{"formula": "disordered RuO₂/Ru(0001) with 3.8 OH nm⁻², a stand-in for ruthenium's native oxide", "case": "reaction C2H3O2* + H2 → AcOH + H* at a full inhibitor layer of acetic acid (bound by AcOH + OH* → C2H3O2* + H2O; 3.8 per nm²), A = 1.57 nm², P = 10 Pa", "xc": "transition-state theory on rev-vdW-DF2//r2SCAN+rVV10", "remark": "r2SCAN+rVV10 missed its lab check on layers' densities and losses; its electronic state is in doubt; one patch of a glass that a learned potential made; the loss may only thin the layer", "log10 of the net rate per site in s⁻¹, ignoring competing reactions (150 °C)": -7.0, "log10 of the net rate per site in s⁻¹, ignoring competing reactions (250 °C)": -4.8, "log10 of the net rate per site in s⁻¹, ignoring competing reactions (350 °C)": -3.6, "log10 of the net rate per site in s⁻¹, ignoring competing reactions (450 °C)": -2.7}
{"formula": "methylated amorphous SiO₂ with 2.8 Si-CH₃/nm² and 1.4 OH/nm² (model of SiOCH)", "case": "reaction O-H* + Ru(EtCp)(dmpd) → O-Ru(EtCp)* + Hdmpd (Ru(EtCp)(dmpd) = (2,4-dimethylpentadienyl)(ethylcyclopentadienyl)ruthenium) at a full inhibitor layer of butylphosphonic acid (bound by BuPO3H2 + OH* → PC4H10O3* + H2O; 0.7 per nm²), A = 1.45 nm², P = 10 Pa", "xc": "transition-state theory on r2SCAN+rVV10", "remark": "not checked against measurements; from a constrained structure, not a true saddle; one patch of a glass that a learned potential made; the slab may have a lower form; the top may be a constrained point on the way into the layer; with estimated vibrations", "log10 of the net rate per site in s⁻¹, ignoring competing reactions (150 °C)": -17.1, "log10 of the net rate per site in s⁻¹, ignoring competing reactions (250 °C)": -14.1, "log10 of the net rate per site in s⁻¹, ignoring competing reactions (350 °C)": -12.0}
{"formula": "amorphous HfO₂ with 6.7 OH per 100 Å² of surface", "case": "reaction O-H* + HfCp(OMe)3 → O-Hf(C5H5)(OMe)2* + MeOH (HfCp(OMe)3 = (cyclopentadienyl)trimethoxohafnium) at a full inhibitor layer of butanethiol (bound by BuSH + OH* → C4H9S* + H2O; 3.3 per nm²), A = 1.19 nm², P = 10 Pa", "xc": "transition-state theory on rev-vdW-DF2//r2SCAN+rVV10", "remark": "not checked against measurements; a surface atom is drawn up, over an unknown barrier; an unconfirmed saddle; one patch of a glass that a learned potential made; with estimated vibrations", "log10 of the net rate per site in s⁻¹, ignoring competing reactions (150 °C)": -12.4, "log10 of the net rate per site in s⁻¹, ignoring competing reactions (250 °C)": -11.2, "log10 of the net rate per site in s⁻¹, ignoring competing reactions (350 °C)": -10.5}
{"formula": "clean Cu(111)", "case": "reaction [C4H9S]* + HfI4 → I* + [C4H9S]HfI3 at a full inhibitor layer of butanethiol (bound by BuSH → C4H9S* + ½ H2; 6.1 per nm²), less one molecule per cell,, A = 1.48 nm², P = 10 Pa", "xc": "transition-state theory on rev-vdW-DF2//r2SCAN+rVV10", "remark": "not checked against measurements; from a constrained structure, not a true saddle; the separated products may be too high; with estimated vibrations", "log10 of the net rate per site in s⁻¹, ignoring competing reactions (150 °C)": -15.4, "log10 of the net rate per site in s⁻¹, ignoring competing reactions (250 °C)": -12.7, "log10 of the net rate per site in s⁻¹, ignoring competing reactions (350 °C)": -10.9}
{"formula": "clean Ru(0001)", "case": "reaction [C4H9S]* + TiI4 → I* + [C4H9S]TiI3 at a full inhibitor layer of butanethiol (bound by BuSH → C4H9S* + ½ H2; 5.7 per nm²), less one molecule per cell,, A = 1.57 nm², P = 10 Pa", "xc": "transition-state theory on optB88-vdW//r2SCAN+rVV10", "remark": "not checked against measurements; from a constrained structure, not a true saddle; the adsorbed precursor is ionized, so this holds only at about one per cell; the products lie above the transition state; the separated products may be too high; the top may be a constrained point on the way into the layer; with estimated vibrations", "log10 of the net rate per site in s⁻¹, ignoring competing reactions (250 °C)": -1.6, "log10 of the net rate per site in s⁻¹, ignoring competing reactions (400 °C)": -1.4, "log10 of the net rate per site in s⁻¹, ignoring competing reactions (550 °C)": -1.3}
{"formula": "clean W(110)", "case": "reaction C4H4N* + H2O → pyrrole + OH* at a full inhibitor layer of pyrrole (bound by pyrrole → C4H4N* + ½ H2; 4.7 per nm²), A = 1.48 nm², P = 10 Pa", "xc": "transition-state theory on rev-vdW-DF2//r2SCAN+rVV10", "remark": "r2SCAN+rVV10 missed its lab check on layers' densities and losses; the loss may only thin the layer", "log10 of the net rate per site in s⁻¹, ignoring competing reactions (150 °C)": -2.7, "log10 of the net rate per site in s⁻¹, ignoring competing reactions (250 °C)": -2.1, "log10 of the net rate per site in s⁻¹, ignoring competing reactions (350 °C)": -1.7, "log10 of the net rate per site in s⁻¹, ignoring competing reactions (450 °C)": -1.4}
{"formula": "Cu2O(100) with 5.6 bridging OH per nm² (a model of copper's native oxide)", "case": "reaction O-[C4H12NSi]* + HfCl4 → O-HfCl3* + [C4H12NSi]Cl at a full inhibitor layer of bis(dimethylamino)dimethylsilane (bound by SiMe2(NMe2)2 + H* → SiC4H12N* + C2H7N; 1.4 per nm²), less one molecule per cell,, 1.43 nm² cell, gas at 10 Pa", "xc": "transition-state theory on r2SCAN+rVV10", "remark": "not checked against measurements; with estimated vibrations", "log10 of the net rate per site in s⁻¹, ignoring competing reactions (150 °C)": -10.7, "log10 of the net rate per site in s⁻¹, ignoring competing reactions (250 °C)": -6.2, "log10 of the net rate per site in s⁻¹, ignoring competing reactions (350 °C)": -3.1}
{"formula": "GaN(0001) with θ(OH) = 0.75 and θ(H₂O) = 0.25 per top-layer Ga atom", "case": "reaction O-H* + MoF6 → O-MoF5* + HF, A = 1.05 nm², P = 10 Pa", "xc": "transition-state theory on HSE06-D3(BJ)//r2SCAN+rVV10", "remark": "r2SCAN+rVV10 missed its lab check on sticking probabilities; a higher saddle may lie on the way; includes a surface proton's move; the polar slab has an unscreened field; the slab has a lower form", "log10 of the net rate per site in s⁻¹, ignoring competing reactions (150 °C)": 4.2, "log10 of the net rate per site in s⁻¹, ignoring competing reactions (250 °C)": 4.2, "log10 of the net rate per site in s⁻¹, ignoring competing reactions (350 °C)": 4.2, "log10 of the net rate per site in s⁻¹, ignoring competing reactions (450 °C)": 4.1}
{"formula": "amorphous Si3N4 with 4.3 NH2 and 4.3 NH per nm², carrying the product of N-H* + Ru(dmpd)2 → N-Ru(dmpd)* + Hdmpd", "case": "reaction Ru(dmpd)* + H2 → RuH* + Hdmpd, A = 1.16 nm², P = 10 Pa", "xc": "transition-state theory on ωB97M-V//r2SCAN+rVV10", "remark": "not checked against measurements; a spin crossing wasn't calculated; its edge-sharing tetrahedra may be unusually reactive; one patch of a glass that a learned potential made; the precursor's own reaction is doubtful; the product can fall back, so it assumes a further step that takes 1 s; the saddle covers only part of the step; the slab has a lower form", "log10 of the net rate per site in s⁻¹, ignoring competing reactions (150 °C)": -16.4, "log10 of the net rate per site in s⁻¹, ignoring competing reactions (250 °C)": -13.3, "log10 of the net rate per site in s⁻¹, ignoring competing reactions (350 °C)": -9.6, "log10 of the net rate per site in s⁻¹, ignoring competing reactions (450 °C)": -7.0}
{"formula": "bare TiN(100) surface", "case": "reaction [CH3O3S]* + Ru(tmm)(CO)3 → [CH3O3S]Ru(tmm)(CO)2* + CO (Ru(tmm)(CO)3 = tricarbonyl(trimethylenemethane)ruthenium) at a full inhibitor layer of methanesulfonic acid (bound by MeSO3H → CH3SO3* + ½ H2; 5.6 per nm²), A = 1.78 nm², P = 10 Pa", "xc": "transition-state theory on optB88-vdW//r2SCAN+rVV10", "remark": "not checked against measurements; its electronic state is in doubt; with estimated vibrations", "log10 of the net rate per site in s⁻¹, ignoring competing reactions (150 °C)": -17.3, "log10 of the net rate per site in s⁻¹, ignoring competing reactions (250 °C)": -14.4, "log10 of the net rate per site in s⁻¹, ignoring competing reactions (350 °C)": -12.5}
{"formula": "OH-terminated wz-CoO(0001), 5.7 bridge-bonded OH per nm², a model for cobalt's native oxide", "case": "reaction Ru(tmm)(CO)3 → Ru(tmm)(CO)2* + CO (Ru(tmm)(CO)3 = tricarbonyl(trimethylenemethane)ruthenium) at a full inhibitor layer of (dimethylamino)trimethylsilane (bound by SiMe3(NMe2) + H* → SiC3H9* + C2H7N; 2.8 per nm²), A = 1.40 nm², P = 10 Pa", "xc": "transition-state theory on r2SCAN+rVV10", "remark": "not checked against measurements; from a constrained structure, not a true saddle; the final products' energy is unknown; with estimated vibrations", "log10 of the net rate per site in s⁻¹, ignoring competing reactions (150 °C)": -41.1, "log10 of the net rate per site in s⁻¹, ignoring competing reactions (250 °C)": -33.4, "log10 of the net rate per site in s⁻¹, ignoring competing reactions (350 °C)": -28.1}
{"formula": "bare TiC(100) surface", "case": "reaction [C4H9S]* + Ru(EtCp)2 → EtCp* + [C4H9S]Ru(EtCp) (Ru(EtCp)2 = bis(ethylcyclopentadienyl)ruthenium) at a full inhibitor layer of butanethiol (bound by BuSH → C4H9S* + H*; 2.5 per nm²), A = 1.21 nm², P = 10 Pa", "xc": "transition-state theory on rev-vdW-DF2//r2SCAN+rVV10", "remark": "not checked against measurements; from a constrained structure, not a true saddle; the separated products may be too high; with estimated vibrations", "log10 of the net rate per site in s⁻¹, ignoring competing reactions (150 °C)": -30.7, "log10 of the net rate per site in s⁻¹, ignoring competing reactions (250 °C)": -25.1, "log10 of the net rate per site in s⁻¹, ignoring competing reactions (350 °C)": -21.2}